Simulation summary

Formula, Case, Theory, Remark, Result
Pt3Te4/Si (111) Schottky contact, -, r²SCAN with HSE06 band edges, this method failed its lab check, n-type Schottky barrier height 0.79 eV; p-type Schottky barrier height 0.33 eV
Al5C3N (0001) on InGaO3 (0001), -, r²SCAN+rVV10 with HSE06 band edges, -, valence band offset (film relative to the substrate) 3.91 eV; conduction band offset (film relative to the substrate) 2.92 eV
1L-SnSe/1L-ZnPS3, -, r²SCAN+rVV10 with HSE06 band edges, -, conduction band offset (top layer relative to the bottom layer) 0.159 eV
Pt3Ge (112) deposited on Sb2S3 (100), -, r²SCAN+rVV10, this method failed a lab check: work of separation, ideal work of separation 1.17 J/m2
ScNi/AlN (10-10) Schottky contact, -, r²SCAN with HSE06 band edges, this method failed its lab check, n-type Schottky barrier height 2.24 eV; p-type Schottky barrier height 3.37 eV
Mg_Al or Mg_Ga at the Al0.25Ga0.75As/GaAs(001) interface, sheet concentration of 1.56×10¹⁴ atoms/cm², HSE06, -, segregation energy from bulk GaAs 0.01 eV; segregation energy from bulk Al0.25Ga0.75As -0.02 eV; partitioning energy (bulk Al0.25Ga0.75As minus bulk GaAs) 0.03 eV
PtSe2 (0001) deposited on BaPd (010), -, r²SCAN+rVV10, -, ideal work of separation 0.99 J/m2; minimum distance across the interface d_min 3.17 angstrom; contact potential 2.81 eV
VH2/InAlAs2 (110) Schottky contact, -, r²SCAN, -, γ_int 1.28 J/m2
I4/mmm ZrAl3(001) on F-43m ZnS(110), -, r²SCAN+rVV10 with HSE06 band edges, this method failed a lab check: a barrier's change between two metals on one substrate, n-type Schottky barrier height 1.22 eV; p-type Schottky barrier height 2.18 eV
PdCu3/c-BN (001) Schottky contact, -, r²SCAN, -, γ_int 4.90 J/m2
1L-MoxW1−xSe2 (x = 0.5)/1L-WSSe, -, r²SCAN+rVV10 with HSE06 band edges, this method failed a lab check: barrier for holes, valence band offset (bottom layer relative to the top layer) 0.194 eV
Ru with Ba in solid solution, -, r²SCAN, -, SFE slope dγ_SF/dc -57.818 mJ/m² per at.%; pure-metal stacking-fault energy 702.062 mJ/m²; excess volume per solute atom 12.670 Å^3
ScNi2Ga/GaN (000-1) Schottky contact, -, r²SCAN with HSE06 band edges, this method failed its lab check, n-type Schottky barrier height 0.77 eV; p-type Schottky barrier height 2.38 eV
Fddd Sc2S3(001) on Ia-3 Y2O3(110), -, r²SCAN+rVV10, -, ideal work of separation 1.24 J/m2; minimum distance across the interface d_min 1.98 angstrom; interfacial dipole shift 1.84 eV
Rh(111) on InTaO4(010) (wolframite structure), -, r²SCAN+rVV10, this method failed a lab check: a work of adhesion's change between two substrates, ideal work of separation 1.50 J/m2; work of adhesion (lesser of the work of separation and twice the metal surface energy) 1.50 J/m2; contact angle 116 °
4H-SiC–amorphous Y0.6Al0.4O1.5 interface, -, r²SCAN, a learned potential made the glass, density of the dielectric 4.285 g/cm³; high-frequency dielectric constant of the insulator 3.353
Bi (0001)/Ti-terminated tetragonal perovskite-structured PbTiO3 (100) interface, -, r²SCAN+rVV10, this method failed a lab check: a work of adhesion's change between two substrates, ideal work of separation 0.42 J/m2; work of adhesion (lesser of the work of separation and twice the metal surface energy) 0.42 J/m2
Al (111)/TiSi2 (010) (C49 type) interface, -, r²SCAN+rVV10, -, ideal work of separation 2.66 J/m2; work of adhesion (lesser of the work of separation and twice the metal surface energy) 2.06 J/m2; contact angle 0 °; equilibrium interfacial distance d_0 1.91 angstrom
ScIr/CdS (0001) Schottky contact, -, r²SCAN with HSE06 band edges, this method failed its lab check, n-type Schottky barrier height -0.29 eV; p-type Schottky barrier height 2.45 eV
Pt3Sb on amorphous SiO2, -, r²SCAN, a learned potential made the glass, effective workfunction Φ_eff 4.755 eV; vacuum work function of the separated metal slab 4.700 eV; work per unit area to separate the interface without relaxation 0.057 J/m2
R3c BiFeO3(11-20) on P42/mnm SnO2(100), -, r²SCAN+rVV10 with HSE06 band edges, -, valence band offset (film relative to the substrate) 0.91 eV; conduction band offset (film relative to the substrate) 1.43 eV
Ge–amorphous LuTaO4 interface, -, dielectric-dependent PBE0, a learned potential made the glass; this method failed its lab check, calculated E_g (insulator) 5.969 eV
4H-SiC(0001)/TiN(111) heterointerface with Al atoms occupying Si sites, sheet concentration of 3.05×10¹⁴ atoms/cm², r²SCAN, the Fermi level reaches a band edge; an idealized interface; this method failed its lab check on Si and Ge, "n-type SBH modulation by the interfacial dopant, relative to the undoped contact 0.94 eV"
Ag2O (100) deposited on TiO2 (100) [P4_2/mnm], -, r²SCAN+rVV10, -, ideal work of separation 1.38 J/m2; minimum distance across the interface d_min 1.81 angstrom; interfacial dipole shift -1.86 eV
Ba3V2O8 (01-12) deposited on perovskite CaSnO3 (001), -, r²SCAN+rVV10, -, ideal work of separation 1.25 J/m2; minimum distance across the interface d_min 2.36 angstrom; interfacial dipole shift -1.15 eV
crystalline NbTi on amorphous Al2O3 with 2 O/nm² between them, -, r²SCAN with HSE06 band edges, a learned potential made the glass; doubtful, p-type Schottky barrier height 4.493 eV
AgAlO2 (10-10) on LaOF (100), -, r²SCAN+rVV10 with HSE06 band edges, -, valence band offset (film relative to the substrate) -0.37 eV; conduction band offset (film relative to the substrate) -3.89 eV
"amorphous HfO2 with a crystalline Ir3Sc overlayer, with 2 O/nm² at the interface", -, r²SCAN with HSE06 band edges, a learned potential made the glass; doubtful, p-type Schottky barrier height 3.423 eV
β-Ga2O3/β-(AlxGa1−x)2O3 (x = 0.375) (substrate: β-Al0.75Ga1.25O3(001)), -, a dielectric-dependent hybrid + spin-orbit coupling, this method failed a lab check: barrier for holes, valence band offset (first layer relative to the second layer) 0.039 eV
PbHf0.25Ti0.75O3/BaTiO3 on BaTiO3(001), -, a dielectric-dependent hybrid + spin-orbit coupling, -, valence band offset (first layer relative to the second layer) 0.715 eV; calculated energy gap of the first layer 2.496 eV; calculated energy gap of the second layer 3.187 eV
AuSn (10-11) deposited on cubic GeTe (100), -, r²SCAN+rVV10, this method failed a lab check: work of separation, ideal work of separation 0.88 J/m2
Cu/Ga2AsSb (001) Schottky contact, -, r²SCAN, -, γ_int 0.81 J/m2